Simulation summary

compound & system & functional & remark & log10 of the backward rate constant in s⁻¹ (300 °C, per site at unit coverages) \\
\hline
N₂H₄* → 2 NH₂* step on Ru(10-15) bearing an adlayer of 5.9 C₂H₅/nm² & 1.35 nm² cell & harmonic transition-state theory on RPBE//rev-vdW-DF2 & the layer has a lower arrangement that the search missed; the layer rearranges into a higher form than its reference, and a lower one may exist; the search may have missed a lower arrangement of the layer & -9.3 \\